DFT results

r2SCAN+rVV10 gives C7H9CuNO7P2 (P-1) an elastic tensor component C11 of 63.8 GPa, an elastic tensor component C12 of 22.3 GPa, an elastic tensor component C13 of 22.4 GPa, an elastic tensor component C22 of 95.3 GPa, an elastic tensor component C23 of 21.9 GPa and an elastic tensor component C33 of 46.9 GPa. r2SCAN+rVV10 predicts that CsLi2Br3 (Immm) has an elastic tensor component C44 of 5.9 GPa, an elastic tensor component C55 of 11.0 GPa and an elastic tensor component C66 of 22.1 GPa. r2SCAN+rVV10 gives vanadium(V) oxide (P1, triclinic) an elastic tensor component C24 of -2.8 GPa, an elastic tensor component C25 of 23.6 GPa, an elastic tensor component C26 of -26.7 GPa, an elastic tensor component C34 of 22.7 GPa, an elastic tensor component C35 of 55.7 GPa and an elastic tensor component C36 of -14.7 GPa. r2SCAN meta-GGA predicts that CuGaF6 (R-3) has an elastic tensor component C11 of 101 GPa, an elastic tensor component C12 of -6.9 GPa, an elastic tensor component C13 of 46.3 GPa, an elastic tensor component C33 of 148 GPa, an elastic tensor component C44 of 74.9 GPa and an elastic tensor component C14 of -31.5 GPa. r2SCAN meta-GGA predicts that La3Mg5 (Cmmm) has an elastic tensor component C11 of 43.2 GPa, an elastic tensor component C12 of 31.3 GPa, an elastic tensor component C13 of 29.0 GPa, an elastic tensor component C22 of 65.5 GPa, an elastic tensor component C23 of 5.4 GPa and an elastic tensor component C33 of 67.8 GPa. r2SCAN meta-GGA gives Sr2Pd6Bi (C2/m, monoclinic) an elastic tensor component C11 of 113 GPa, an elastic tensor component C12 of 61.3 GPa, an elastic tensor component C13 of 80.3 GPa, an elastic tensor component C22 of 129 GPa, an elastic tensor component C23 of 87.5 GPa and an elastic tensor component C33 of 117 GPa. r2SCAN+U+rVV10 gives Rb2MnCl5 (I4mm) an elastic tensor component C11 of 24.6 GPa, an elastic tensor component C12 of 10.6 GPa, an elastic tensor component C13 of 13.9 GPa, an elastic tensor component C33 of 22.2 GPa, an elastic tensor component C44 of 8.3 GPa and an elastic tensor component C66 of 8.8 GPa. r2SCAN meta-GGA gives Ca2Rh3Ir (R-3m, rhombohedral) an elastic tensor component C11 of 223 GPa, an elastic tensor component C12 of 98.2 GPa, an elastic tensor component C13 of 107 GPa, an elastic tensor component C33 of 247 GPa, an elastic tensor component C44 of 51.8 GPa and an elastic tensor component C14 of 10.2 GPa. r2SCAN meta-GGA gives calcium carbide (I4/mmm, tetragonal) (remark: elastically unstable) an elastic tensor component C11 of 105 GPa, an elastic tensor component C12 of 29.9 GPa, an elastic tensor component C13 of 18.9 GPa, an elastic tensor component C33 of 235 GPa, an elastic tensor component C44 of -0.6 GPa and an elastic tensor component C66 of 45.3 GPa. r2SCAN+rVV10 predicts that PtTeBr2 (P-1, triclinic) has an elastic tensor component C11 of 44.2 GPa, an elastic tensor component C12 of 24.2 GPa, an elastic tensor component C13 of 14.3 GPa, an elastic tensor component C22 of 91.2 GPa, an elastic tensor component C23 of 18.1 GPa and an elastic tensor component C33 of 33.3 GPa. r2SCAN meta-GGA predicts that Nb2RhTe4 (C2/m, monoclinic) has an elastic tensor component C11 of 142 GPa, an elastic tensor component C12 of 53.4 GPa, an elastic tensor component C13 of 43.0 GPa, an elastic tensor component C22 of 139 GPa, an elastic tensor component C23 of 59.3 GPa and an elastic tensor component C33 of 173 GPa. r2SCAN+rVV10 predicts that C16H12N2NiO5 (P-1) has an elastic tensor component C24 of 8.3 GPa, an elastic tensor component C25 of -3.5 GPa, an elastic tensor component C26 of -7.2 GPa, an elastic tensor component C34 of -1.6 GPa, an elastic tensor component C35 of -0.6 GPa and an elastic tensor component C36 of -4.3 GPa. r2SCAN meta-GGA gives Sc2Co2Sn (Cmmm, orthorhombic) an elastic tensor component C44 of 65.2 GPa, an elastic tensor component C55 of 49.5 GPa and an elastic tensor component C66 of 71.6 GPa. r2SCAN+rVV10 predicts that C17H16N2 (P-1) has an elastic tensor component C24 of -1.7 GPa, an elastic tensor component C25 of 2.5 GPa, an elastic tensor component C26 of -0.1 GPa, an elastic tensor component C34 of 0.9 GPa, an elastic tensor component C35 of -3.8 GPa and an elastic tensor component C36 of 0.0 GPa. r2SCAN meta-GGA gives ScMgAgSn (Pmmm, orthorhombic) an elastic tensor component C44 of 40.7 GPa, an elastic tensor component C55 of 46.6 GPa and an elastic tensor component C66 of 57.5 GPa. r2SCAN+rVV10 predicts that BiMoS (C2/m, monoclinic) has an elastic tensor component C11 of 110 GPa, an elastic tensor component C12 of 22.0 GPa, an elastic tensor component C13 of 31.2 GPa, an elastic tensor component C22 of 182 GPa, an elastic tensor component C23 of 41.6 GPa and an elastic tensor component C33 of 128 GPa. r2SCAN meta-GGA gives Pd7Ag (Fm-3m, cubic) an elastic tensor component C11 of 210 GPa, an elastic tensor component C12 of 150 GPa and an elastic tensor component C44 of 81.2 GPa. r2SCAN meta-GGA gives La2AuC2 (C2/c, monoclinic) (remark: elastically unstable) an elastic tensor component C46 of -18.6 GPa. r2SCAN meta-GGA gives Ti4SiN2 (Cmcm, orthorhombic) an elastic tensor component C44 of 106 GPa, an elastic tensor component C55 of 154 GPa and an elastic tensor component C66 of 167 GPa. r2SCAN meta-GGA gives ScNb2Mn9 (C2/m) an elastic tensor component C46 of 2.5 GPa. r2SCAN meta-GGA gives CaNb(BO3)2 (R-3) an elastic tensor component C11 of 248 GPa, an elastic tensor component C12 of 109 GPa, an elastic tensor component C13 of 85.8 GPa, an elastic tensor component C33 of 139 GPa, an elastic tensor component C44 of 47.4 GPa and an elastic tensor component C14 of 25.1 GPa. r2SCAN+U predicts that Sr3CrSn2O9 (C2/m, monoclinic) has an elastic tensor component C46 of 2.3 GPa. r2SCAN+U predicts that Cu2CoB2O6 (P21/c) has an elastic tensor component C11 of 115 GPa, an elastic tensor component C12 of 79.0 GPa, an elastic tensor component C13 of 93.4 GPa, an elastic tensor component C22 of 291 GPa, an elastic tensor component C23 of 118 GPa and an elastic tensor component C33 of 229 GPa. r2SCAN meta-GGA predicts that Rh2InGe (Pmmn, orthorhombic) has an elastic tensor component C11 of 181 GPa, an elastic tensor component C12 of 119 GPa, an elastic tensor component C13 of 136 GPa, an elastic tensor component C22 of 271 GPa, an elastic tensor component C23 of 101 GPa and an elastic tensor component C33 of 184 GPa.